1. Ga$_{2}$Al$_{3}$N$_{3}$P$_{2}$ in R3m, rhombohedral, under an applied pressure of 7.5 GPa: MS-B86bl volume per atom 13.7 Å³/atom
2. Ti$_{3}$Zn in P6$_{3}$/mmc, hexagonal: HSE12s theoretical energy band gap 0.00 eV
3. Co2Sn3Ge in Pn-3m: SevenNet-0 (machine-learned potential) E$_{form}$ -0.07 eV per atom
4. Cu2ZnGeS3Te in Cm, [001]–[010] shear strain: +3%: SevenNet-l3i5+D3(BJ) (machine-learned potential) strain energy 1.247 meV per atom, shear stress 0.667 GPa